1. (0001)-oriented wurtzite-phase ZnO, surface-hydroxylated to 5.6 bridging OH groups/nm², surface Zn atom (bonded to 5 O, and to Cl of the adsorbate; 1.0 Å below the adsorbate-free surface's top heavy atom) beside intact adsorbed BCl3, coverage 0.92 per nm²: r2SCAN on r2SCAN+rVV10 geometries (remark: the slab has an unscreened polarization field; at best metastable, as a reacted form is lower; a bond of the surface opens) Zn Bader charge (ground state) 1.35 e, Bader charge on core-ionised Zn, counting the hole's positive charge 1.93 e